formula & symmetry & method & result \\
\hline
N-niobium pentoxide & - & a calculation of effective masses (r2SCAN on HSE06's structure, without spin-orbit coupling) & splitting between the spin-up and spin-down conduction band minima 0.00 eV; splitting between the lowest and next conduction bands at the conduction band minimum 0.41 eV; smallest energy separation to the next band among states near the valence band maximum 0.01 eV; hole effective mass in the lightest direction 3.84 mₑ; absolute VBM offset between spin channels 0.00 eV; energy separation between the highest and second-highest valence bands at the VBM k-point 0.01 eV \\
Mg$_3$MoO$_6$ (magnesium molybdenum oxide) & R-3 & a calculation of effective masses (r2SCAN on HSE06's structure, without spin-orbit coupling) & splitting between the spin-up and spin-down conduction band minima 0.00 eV; splitting between the lowest and next conduction bands at the conduction band minimum 0.07 eV; smallest energy separation to the next band among states near the valence band maximum 0.11 eV; hole effective mass in the lightest direction 5.79 mₑ; largest principal effective mass of holes 7.56 mₑ; absolute VBM offset between spin channels 0.00 eV \\
TlBr$_2$ (thallium bromide) & Pnna & a calculation of effective masses (r2SCAN on HSE06's structure, without spin-orbit coupling) & splitting between the spin-up and spin-down conduction band minima 0.00 eV; splitting between the lowest and next conduction bands at the conduction band minimum 0.10 eV; smallest energy separation to the next band among states near the valence band maximum 0.00 eV; hole effective mass in the lightest direction 7.42 mₑ; largest principal effective mass of holes 9.55 mₑ; absolute VBM offset between spin channels 0.00 eV \\
Hf$_3$SnO$_8$ (hafnium tin oxide) & P1 & a calculation of effective masses (r2SCAN on HSE06's structure, without spin-orbit coupling) & splitting between the spin-up and spin-down conduction band minima 0.00 eV; splitting between the lowest and next conduction bands at the conduction band minimum 1.03 eV; smallest energy separation to the next band among states near the valence band maximum 0.06 eV; hole effective mass in the lightest direction 1.44 mₑ; largest principal effective mass of holes 21.72 mₑ; absolute VBM offset between spin channels 0.00 eV \\
Li$_2$Ti$_4$O$_9$ (lithium titanium oxide) & P-3c1 & a calculation of effective masses (r2SCAN on HSE06's structure, without spin-orbit coupling) & splitting between the spin-up and spin-down conduction band minima 0.00 eV; splitting between the lowest and next conduction bands at the conduction band minimum 0.15 eV; smallest energy separation to the next band among states near the valence band maximum 0.00 eV; hole effective mass in the lightest direction 3.48 mₑ; largest principal effective mass of holes 6.39 mₑ; absolute VBM offset between spin channels 0.00 eV \\
Ga3AlN4 & Pm & a calculation of effective masses (r2SCAN on HSE06's structure, without spin-orbit coupling) & splitting between the spin-up and spin-down conduction band minima 0.00 eV; splitting between the lowest and next conduction bands at the conduction band minimum 2.38 eV; smallest energy separation to the next band among states near the valence band maximum 0.01 eV; hole effective mass in the lightest direction 1.14 mₑ; largest principal effective mass of holes 2.08 mₑ; absolute VBM offset between spin channels 0.00 eV \\
BaSr2Nb2O8 & R-3m & a calculation of effective masses (r2SCAN on HSE06's structure, without spin-orbit coupling) & splitting between the spin-up and spin-down conduction band minima 0.00 eV; splitting between the lowest and next conduction bands at the conduction band minimum 0.42 eV; smallest energy separation to the next band among states near the valence band maximum 0.01 eV; hole effective mass in the lightest direction 1.47 mₑ; largest principal effective mass of holes 2.77 mₑ; absolute VBM offset between spin channels 0.00 eV \\
gallium dibromide & Pnna & a calculation of effective masses (r2SCAN on HSE06's structure, without spin-orbit coupling) & splitting between the spin-up and spin-down conduction band minima 0.00 eV; splitting between the lowest and next conduction bands at the conduction band minimum 0.07 eV; smallest energy separation to the next band among states near the valence band maximum 0.00 eV; hole effective mass in the lightest direction 8.79 mₑ; largest principal effective mass of holes 11.52 mₑ; absolute VBM offset between spin channels 0.00 eV \\
GaAl2N3 & Cmc21 & a calculation of effective masses (r2SCAN on HSE06's structure, without spin-orbit coupling) & splitting between the spin-up and spin-down conduction band minima 0.00 eV; splitting between the lowest and next conduction bands at the conduction band minimum 1.69 eV; smallest energy separation to the next band among states near the valence band maximum 0.02 eV; hole effective mass in the lightest direction 0.51 mₑ; largest principal effective mass of holes 2.99 mₑ; absolute VBM offset between spin channels 0.00 eV \\
Mg$_2$NbN$_3$ (magnesium niobium nitride) & C2/m & a calculation of effective masses (r2SCAN on HSE06's structure, without spin-orbit coupling) & splitting between the spin-up and spin-down conduction band minima 0.00 eV; splitting between the lowest and next conduction bands at the conduction band minimum 1.21 eV; smallest energy separation to the next band among states near the valence band maximum 0.00 eV; hole effective mass in the lightest direction 0.58 mₑ; largest principal effective mass of holes 2.05 mₑ; absolute VBM offset between spin channels 0.00 eV \\
Bi14MoO24 & P1 & a calculation of effective masses (r2SCAN on HSE06's structure, without spin-orbit coupling) & splitting between the spin-up and spin-down conduction band minima 0.00 eV; splitting between the lowest and next conduction bands at the conduction band minimum 0.44 eV; smallest energy separation to the next band among states near the valence band maximum 0.02 eV; hole effective mass in the lightest direction 6.72 mₑ; largest principal effective mass of holes 11.89 mₑ; absolute VBM offset between spin channels 0.00 eV \\
Bi$_2$InO$_4$F & C2/m & a calculation of effective masses (r2SCAN on HSE06's structure, without spin-orbit coupling) & splitting between the spin-up and spin-down conduction band minima 0.00 eV; splitting between the lowest and next conduction bands at the conduction band minimum 1.09 eV; smallest energy separation to the next band among states near the valence band maximum 0.38 eV; hole effective mass in the lightest direction 1.18 mₑ; largest principal effective mass of holes 6.87 mₑ; absolute VBM offset between spin channels 0.00 eV \\
SrTa2Sb2O9 & I4/mmm & a calculation of effective masses (r2SCAN on HSE06's structure, without spin-orbit coupling) & splitting between the spin-up and spin-down conduction band minima 0.00 eV; splitting between the lowest and next conduction bands at the conduction band minimum 0.22 eV; smallest energy separation to the next band among states near the valence band maximum 0.00 eV; hole effective mass in the lightest direction 2.84 mₑ; largest principal effective mass of holes 10.77 mₑ; absolute VBM offset between spin channels 0.00 eV \\
gallium(II) sulfide & R3m & a calculation of effective masses (r2SCAN on HSE06+D3's structure, without spin-orbit coupling) & splitting between the spin-up and spin-down conduction band minima 0.00 eV; splitting between the lowest and next conduction bands at the conduction band minimum 0.88 eV; smallest energy separation to the next band among states near the valence band maximum 1.56 eV; hole effective mass in the lightest direction 0.19 mₑ; largest principal effective mass of holes 1.95 mₑ; absolute VBM offset between spin channels 0.00 eV \\
MgBe$_2$Se$_3$ (magnesium beryllium selenide) & Cmc2$_1$ & a calculation of effective masses (r2SCAN on HSE06's structure, without spin-orbit coupling) & splitting between the spin-up and spin-down conduction band minima 0.00 eV; splitting between the lowest and next conduction bands at the conduction band minimum 0.41 eV; smallest energy separation to the next band among states near the valence band maximum 0.00 eV; hole effective mass in the lightest direction 0.92 mₑ; largest principal effective mass of holes 1.24 mₑ; absolute VBM offset between spin channels 0.00 eV \\
strontium bismuth tantalate & I4/mmm & a calculation of effective masses (r2SCAN on HSE06's structure, without spin-orbit coupling) & splitting between the spin-up and spin-down conduction band minima 0.00 eV; splitting between the lowest and next conduction bands at the conduction band minimum 0.12 eV; smallest energy separation to the next band among states near the valence band maximum 0.00 eV; hole effective mass in the lightest direction 3.05 mₑ; largest principal effective mass of holes 10.73 mₑ; absolute VBM offset between spin channels 0.00 eV \\